the reaction ScI* + H* → Sc* + HI* on Sc/Si-terminated ScSi(010) (axes c < a < b)
functional: r2SCAN+rVV10//rev-vdW-DF2
remark: this method puts whole depositions too far uphill
energy change of the surface reaction, each species adsorbed on its own: 3.17 eV